First-principles data

r2SCAN+rVV10//rev-vdW-DF2 run on C2H2_ad → 2 CH_ad on W(110) (remark: the same calculation in rev-vdW-DF2 missed its lab check) finished: forward activation barrier from the adsorbed reactant = 1.09 eV, ETS relative to the gas-phase reactant = -3.92 eV
ωB97M-V//ωB97X-D3(BJ) run on the gas-phase dissociative ionization e⁻ + Hf(NMe2)3(OiPr) → Hf(NMe2)3 + OiPr⁺ (rearranged) + 2 e⁻ (remark: not checked against measurements) finished: thermochemical reaction threshold ΔE(0 K) = 10.98 eV
transition-state theory on ωB97M-V//r2SCAN+rVV10 run on Si(100)-(2×1), with one Cl on each dimer atom, reaction AsH3 → AsH2* + H* (opening one of the surface's Si-Si bonds), 1.18 nm² cell, gas at 10 Pa (remark: r2SCAN+rVV10 missed its lab check on sticking probabilities; the product can fall back, so it assumes a further step that takes 1 s; with estimated vibrations) finished: log10 of the net turnover frequency in s⁻¹ at 150 °C, neglecting competing reactions = -23.9, log10 of the net turnover frequency in s⁻¹ at 250 °C, neglecting competing reactions = -19.2, log10 of the net turnover frequency in s⁻¹ at 350 °C, neglecting competing reactions = -15.9, log10 of the net turnover frequency in s⁻¹ at 450 °C, neglecting competing reactions = -14.4
r2SCAN+rVV10 run on amorphous SiO2 with 4.1 OH per nm², etch step (*O)3Si(OH) + HF(g) → (*O)3SiF + H2O(g) (HF replacing OH), at a site where one Si atom starts bonded to O at 1.60, O at 1.63, O at 1.64, O at 1.64 Å, 1.45 nm² cell (remark: one patch of a glass that a learned potential made; one site of one small amorphous model; the surface is metastable, as it has a lower form) finished: Bader atomic charge of the reacting silicon atom in the transition-state structure = 3.34 e, Bader atomic charge of the reacting oxygen atom in the transition-state structure = -1.37 e, Bader atomic charge of the reacting fluorine atom in the transition-state structure = -0.80 e, Bader atomic charge of the reacting hydrogen atom in the transition-state structure = 0.68 e
DFT-r2SCAN run on a-InGaZnO4 (cooling rate 270 K/ps), O atom (bonded to 2 In and 1 Zn; 3.51 Å from the defect) at interstitial H (charge -1; as a hydroxyl; nearest metals In at 2.7 Å, In at 2.8 Å, Ga at 3.2 Å, In at 3.5 Å and Zn at 3.5 Å) (remark: such values missed their lab check; a learned potential made the glass; it may ionize in a larger cell; metals trap two of the electrons, and in HSE06 such forms are almost never as stable as charge +1) finished: ¹⁷O C_Q = 5.54 MHz, asymmetry ηQ of the quadrupole coupling tensor = 0.56
DFT-PBEsol run on amorphous Mo30Si45O25, melt-quenched (remark: its elements have begun to separate, so it may depend on the cell's size; a learned potential made the glass) finished: minimum O–O interatomic distance = 2.33 angstrom, closest O···Mo contact = 2.00 angstrom, closest O···Si contact = 1.59 angstrom, minimum Mo–Mo interatomic distance = 2.41 angstrom, closest Mo···Si contact = 2.34 angstrom, minimum Si–Si interatomic distance = 2.28 angstrom
harmonic transition-state theory on optB88-vdW//rev-vdW-DF2 run on MoOBr4(a) → MoBr4(a) + O(a) on the Si-terminated (112) face of the tetragonal polymorph of MoSi2 (remark: the same calculation in rev-vdW-DF2 missed its lab check on barriers; a lower path, on which other bonds change too, may exist; only an estimate, as no saddle converged) finished: log10 of the reverse reaction rate per site in s⁻¹ at unit coverages and 300 °C = 7.4, reactive sticking coefficient at 300 °C (log10) = 0.0
transition-state theory with Eckart tunneling on ωB97M-V//ωB97X-D3(BJ) run on gas-phase addition of SiH4 to MoO2Br2 to form MoO(SiH3)(OH)Br2 (remark: not checked against measurements; may be far slower at low pressure) finished: log₁₀ of the rate coefficient in cm³ molecule⁻¹ s⁻¹ at 100 °C in the high-pressure limit = -37.4, log₁₀ of the rate coefficient in cm³ molecule⁻¹ s⁻¹ at 200 °C in the high-pressure limit = -32.5, log₁₀ of the rate coefficient in cm³ molecule⁻¹ s⁻¹ at 300 °C in the high-pressure limit = -29.1, log₁₀ of the rate coefficient in cm³ molecule⁻¹ s⁻¹ at 400 °C in the high-pressure limit = -26.6
DFT-r2SCAN run on m-HfO2, interstitial Rh (Rh_i), charge +1 (remark: such values missed their lab check, which had only other elements; the frozen core may make Hf's shifts 10 to 20% too large) finished: initial-state Hf 4f BE shift vs. the perfect crystal (avg. of 2 atoms, 2.5 Å from defect center) = 0.19 eV, initial-state Hf 4f BE shift vs. the perfect crystal (avg. of 2 atoms, 2.9 Å from defect center) = 0.41 eV, initial-state Hf 4f BE shift vs. the perfect crystal (avg. of 2 atoms, 3.3 Å from defect center) = 0.27 eV
harmonic transition-state theory on RPBE//rev-vdW-DF2 run on the reaction CH3OH* + F* → CH3O* + HF* on Ir(111) finished: log10 of the reverse reaction rate per site in s⁻¹ at unit coverages and 300 °C = 12.7
ωB97M-V//ωB97X-D3(BJ) run on the gas-phase dissociation CoCl(CO)2⁻ → CoCl(CO)⁻ + CO (remark: not checked against measurements; unsure, as CCSD(T) disagrees; spin-contaminated) finished: 0 K dissociation energy = 0.74 eV
ωB97M-V without VV10//ωB97X-D3(BJ) run on gaseous GeCl2(PH3), name: dichloro(phosphine)germanium (remark: not checked against measurements) finished: mean static electronic polarisability = 13.9 Å3
ωB97M-V//ωB97X-D3(BJ) run on removal of one hydrogen atom from an isolated NHCl molecule to leave NCl (remark: not checked against measurements) finished: ΔE_diss(0 K) = 3.31 eV
ωB97M-V//ωB97X-D3(BJ) run on the gas-phase dissociative electron attachment e⁻ + HCNH → NH + CH⁻, parent molecule: iminomethyl radical (remark: not checked against measurements) finished: thermochemical reaction threshold ΔE(0 K) = 5.74 eV
DFT (LDA) run on polar orthorhombic HfO2 (space group 29) with cation-site Y at 6.25% and compensating O vacancies on 1.56% of the O sublattice, (001) film at +2% biaxial strain, one quasi-random Hf30Y2O63 cell, single domain, axis 1 the long one and 3 along the polarization as counted from fluorite (remark: not checked against measurements) finished: C44 = 86 GPa, C55 = 76 GPa, C66 = 110 GPa
DFT (LDA) run on wz-Al0.67Sc0.33N with a cation-site Y concentration of 8.33%, (0001) film at 0% biaxial strain, one quasi-random Al28Sc16Y4N48 cell, single domain (remark: not checked against measurements) finished: C11 = 277 GPa, C12 = 158 GPa, C13 = 140 GPa, C33 = 176 GPa, C44 = 96 GPa
transition-state theory on r2SCAN+rVV10 run on Cu(111) (clean surface), reaction SiH3(NiPr2) → C6H16NSi* + H* (by C-H scission; SiH3(NiPr2) = (diisopropylamino)silane) at a full inhibitor layer of butanethiol (bound by BuSH → C4H9S* + ½ H2; 6.1 per nm²), less one molecule per cell,, 1.48 nm² cell, gas at 10 Pa (remark: not checked against measurements; with estimated vibrations) finished: base-10 logarithm of the Arrhenius A factor for reaction from the adsorbed precursor state in s⁻¹ at 250 °C = 12.4, log10(k/s⁻¹) from the adsorbed state at 250 °C = -13.0
r2SCAN+rVV10 run on tetragonal (P42/nmc) HfO2 with Y on 12.5% of the cation sites and Ta on 12.5% of the cation sites, stress-free, one quasi-random Hf24Y4Ta4O64 cell (remark: not checked against measurements; the tetragonal cell is distorted, and is tetragonal only on average) finished: bulk modulus K (VRH) = 207 GPa, polycrystalline shear modulus in the Hill approximation = 55 GPa
r2SCAN ΔSCF on r2SCAN+rVV10 geometries run on Ru(0001), with a quarter layer of O in hcp hollows (2×2), surface O atom (bonded to 3 Ru, and to Al of the adsorbate; 0.1 Å above the adsorbate-free surface's top heavy atom) beside intact adsorbed AlMe2(OiPr), coverage 0.99 per nm² (remark: its lab check passed, but had no case like this) finished: O 1s BE (vs. EF, one-point calibration to experiment) = 530.59 eV
r2SCAN-D4//ωB97X-D3(BJ) run on dissociative ionization of gaseous MoCl2I into MoCl2 + I⁺ + 2 e⁻ by electron impact (remark: not checked against measurements; includes a large, rough spin-orbit shift) finished: thermochemical reaction threshold ΔE(0 K) = 13.11 eV
PBE0-D3(BJ)//ωB97X-D3(BJ) run on product adduct of the vapor-phase abstraction step WCl6 + CH3 → WCl5 + CH3Cl, doublet (remark: not checked against measurements; strong spin-orbit coupling is left out) finished: enthalpy relative to the separated reactants at 298 K = -159.5 kJ/mol
rev-vdW-DF2 run on reaction Al(CH3CH(CH2)CH3)(Cp)* → Al(Cp)* + CH3CH(CH2)CH3* on Al-terminated RuAl(100) (remark: the saddle has no imaginary mode on a rigid slab) finished: stretched Al-C bond length in the TS geometry (bond breaking) = 2.91 angstrom, net charge on the adsorbate at the saddle point (Bader partitioning) = 0.00 e, zero-point energy correction to the forward activation energy = 0.04 eV
RPBE//r2SCAN+rVV10 run on Si0.5Ge0.5(100)-(2×1) bearing one H on each dimer atom, following adsorption of 4.9 HCl per square nanometre, removal of one surface atom as GeH2(g), 1.23 nm² cell (remark: not checked against measurements; a rebuilt layer, which a real surface needn't reach; an upper bound; one random arrangement of the alloy) finished: lowest-energy removal cost among the sites examined, any ligands taken off the surface = 2.42 eV
HSE06 ΔSCF on r2SCAN+rVV10 geometries run on β-Si3N4(0001) with 6.0 NH2 and 6.0 NH per nm², O atom (in C5MoO5; bonded to C; 2.7 Å above the adsorbate-free surface's top heavy atom; one of 4 alike) of the adsorbed product of the step Mo(CO)6 → Mo(CO)5* + CO, coverage 0.67 per nm² (remark: its lab check passed, but had no case like this; the product may have lower forms) finished: O 1s core ionization energy (relative to the vacuum level of the surface with no adsorbate, calibrated using one experimental peak) = 537.32 eV
DFT-r2SCAN run on Ti in bcc Mo (at the Σ3 (110) twist GB), substituting for Mo, 2.37 solute atoms per nm² (remark: the solute's site lies off the boundary plane) finished: d_min(Ti-Mo) = 2.73 angstrom, Ti solute Bader net charge = 1.21 e, increase in normal expansion over the pure, solute-free grain boundary = 0.00 angstrom
rev-vdW-DF2//r2SCAN+rVV10 run on initially clean TiN(100) after adsorption of 8.4 Cl atoms per nm², removal of one surface atom as TiCl(g), 0.71 nm² cell (remark: not checked against measurements; an upper bound) finished: lowest-energy removal cost among the sites examined, any ligands taken off the surface = 7.50 eV
PBE0-D3(BJ)//ωB97X-D3(BJ) run on the gas-phase dissociative electron attachment e⁻ + Si(vinyl)F → SiF + C2H3⁻ (remark: not checked against measurements) finished: thermochemical reaction threshold ΔE(0 K) = 3.04 eV
RPBE//rev-vdW-DF2 run on SiH4* → SiH3* + H* on acac-precovered Rh(111) (1.3 acac/nm²), 1.57 nm² cell, acac: acetylacetonate (remark: a bond is so stretched that an adsorbate may be little more than its pieces; an adsorbed state may be short-lived; the path may rise further; only an estimate, as no saddle converged; further bonds break past the saddle) finished: reverse barrier referenced to the products adsorbed separately = 2.01 eV
r2SCAN+rVV10 run on structurally rearranged fluorine-bearing amorphous Al2O3 that has adsorbed 1.8 HF molecules per square nanometer, 1.11 nm² cell (remark: a rebuilt layer, which a real surface needn't reach; one patch of a glass that a learned potential made) finished: number of back bonds broken in the simulation cell = 2
HSE06 on r2SCAN geometries run on amorphous In-Ga-Zn oxide (In:Ga:Zn = 5:1:6), O atom (bonded to 2 In, 1 Ga and 1 Zn; 3.50 Å from the defect) at an O vacancy (charge +2; the missing O was bonded to 2 In and 2 Zn; nearest metals Zn at 2.3 Å, In at 2.4 Å, Zn at 2.5 Å, In at 2.6 Å and Zn at 3.0 Å) (remark: such values missed their lab check; a learned potential made the glass) finished: ¹⁷O C_Q = 2.31 MHz
r2SCAN ΔSCF on HSE06 geometries run on SiO2 on (110) silicon, O atom (bonded to 2 Si at 1.63 to 1.64 Å with an angle of 141°; 1.6 Å from the defect's centre; 0.5 Å into the Si from the interface) at a Si vacancy (charge +1; spin moment 1 μB; 1.0 Å into the Si from the interface) in a stack (remark: atoms' shifts narrowly missed their lab check; one small model of the interface; the mean of any spin-split line; atoms move off their sites) finished: O 1s BE shift vs. the same atom without the defect = 0.86 eV
r2SCAN+rVV10//rev-vdW-DF2 run on the reaction SiCl3N(C(CH3)(NCH(CH3)2))(CH(CH3)2)* → SiCl2N(C(CH3)(NCH(CH3)2))(CH(CH3)2)* + Cl* on Si-terminated NiSi2(111) (remark: the same calculation in rev-vdW-DF2 missed its lab check; the saddle is mainly another motion than the bond's breaking) finished: ETS relative to the gas-phase reactant = 0.32 eV